DFT results

Formula; Symmetry; Functional; Calculated Eg [eV]
AgCr2F7; Pnma; DFT-HSE06; 4.2